Computed values

OH-terminated amorphous SiO2 (4.1 OH/nm²), reaction O-H* + O-SiPh(OMe)2* → (O)2SiPh(OMe)* + MeOH (later ligand exchange; following O-H* + SiPh(OMe)3 → O-SiPh(OMe)2* + MeOH; the grafted Si is bonded to one O of the surface), periodic surface cell, 1.45 nm²
functional: r²SCAN+rVV10
remark: one patch of a glass that a learned potential made
zero-point correction to the activation barrier: -0.08 eV

bare Si(001)-2×1 in a supercell containing four dimers, reaction Ge2H6(g) → GeH3* + GeH3* (dissociative adsorption; the two halves go to facing atoms of two dimer rows) at whichever two nearby dimer atoms give the lowest path (bare Si and bare Si), periodic surface cell, 1.18 nm²
functional: r²SCAN+rVV10
zero-point correction to the activation barrier (from the adsorbed state): 0.00 eV
zero-point correction to the transition-state energy (relative to the separated reactants): 0.01 eV
zero-point correction to the adsorption energy before reaction: 0.01 eV